First-principles data

compound, space group, case, method, remark, result
MnFe3Co, Imm2, "(010) surface, 3.5 Å film", HSE06, -, density of states N(E) averaged over approximately E_F ± 0.2 eV 0.198 states/eV per atom; spin polarization ratio near the Fermi energy 38.05 %
Ni3PtAg5, Imm2, -, r2SCAN, -, crystal density 11.26 g/cm3; nearest-neighbor distance averaged over all atoms 2.581 angstrom; a-axis lattice constant 3.877 angstrom; cell parameter along the b axis 8.338 angstrom; lattice constant c 8.311 angstrom; mean interatomic distance between nickel and its 12 nearest neighbouring atoms 2.711 angstrom
TaW5Mo2, I4/mmm, "neutral W vacancy (next to 8 W), 32-atom cell, from the pure elements", r2SCAN-L, doubtful: it includes the strain energy of another functional's geometry, formation enthalpy 4.02 eV
Ag3PSe4, Pmn21, "In substituting for Ag (site 2 of 2), 1 in 12", r2SCAN, -, calculated largest energy gap near the Fermi level 0.976 eV; calculated occupied-unoccupied gap 0.976 eV